According to r2SCAN, tetragonal Ga₄Au₃CuLa₂ [P4̄m2] has a states at the Fermi level per eV per atom of its element (La 5d) of 0.97, a states at the Fermi level per eV per atom of its element (La 4f) of 0.11, a states at the Fermi level per eV per atom of its element (Cu 3d) of 0.16, a states at the Fermi level per eV per atom of its element (Au 5d) of 0.12, a states at the Fermi level per eV per atom of its element (Ga 4s) of 0.047 and a states at the Fermi level per eV per atom of its element (Ga 4p) of 0.53.
At the r2SCAN level, Zr5NbRu4 [P4/mmm] shows a states at the Fermi level per eV per atom of its element (Zr 4d) of 0.36, a states at the Fermi level per eV per atom of its element (Nb 4d) of 1.03 and a states at the Fermi level per eV per atom of its element (Ru 4d) of 0.22.
At the r²SCAN+U level, rhombohedral NiSbO₂ [R3̄m] shows a states at the Fermi level per eV per atom of its element (Ni 3d) of 0.061, a states at the Fermi level per eV per atom of its element (Sb 5s) of 0.16, a states at the Fermi level per eV per atom of its element (Sb 5p) of 0.18 and a states at the Fermi level per eV per atom of its element (O 2p) of 0.18.
According to r2SCAN, Ca2Pt4Ga3Bi [P-4m2] has a states at the Fermi level per eV per atom of its element (Ca 3d) of 0.32, a states at the Fermi level per eV per atom of its element (Pt 5d) of 0.23, a states at the Fermi level per eV per atom of its element (Ga 4s) of 0.055, a states at the Fermi level per eV per atom of its element (Ga 4p) of 0.41, a states at the Fermi level per eV per atom of its element (Bi 6s) of 0.045 and a states at the Fermi level per eV per atom of its element (Bi 6p) of 0.37.
According to r2SCAN, YPdAs2 [I4/mmm] has a states at the Fermi level per eV per atom of its element (Y 4d) of 0.51, a states at the Fermi level per eV per atom of its element (Pd 4d) of 0.72, a states at the Fermi level per eV per atom of its element (As 4s) of 0.028 and a states at the Fermi level per eV per atom of its element (As 4p) of 0.57.
According to r2SCAN, rhombohedral Ir₆RhLa₁₂ [R3̄] has a states at the Fermi level per eV per atom of its element (La 5d) of 0.72, a states at the Fermi level per eV per atom of its element (La 4f) of 0.058, a states at the Fermi level per eV per atom of its element (Rh 4d) of 0.076 and a states at the Fermi level per eV per atom of its element (Ir 5d) of 0.11.
At the r2SCAN level, hexagonal Ga₂Au₂ZrLa [P6̄m2] shows a states at the Fermi level per eV per atom of its element (La 5d) of 1.32, a states at the Fermi level per eV per atom of its element (La 4f) of 0.088, a states at the Fermi level per eV per atom of its element (Zr 4d) of 1.14, a states at the Fermi level per eV per atom of its element (Au 5d) of 0.092, a states at the Fermi level per eV per atom of its element (Ga 4s) of 0.022 and a states at the Fermi level per eV per atom of its element (Ga 4p) of 0.22.
At the r²SCAN+rVV10 level, monoclinic Au₃Ag₂S₃ [C2] shows a states at the Fermi level per eV per atom of its element (Ag 4d) of 0.37, a states at the Fermi level per eV per atom of its element (Au 5d) of 0.23 and a states at the Fermi level per eV per atom of its element (S 3p) of 0.72.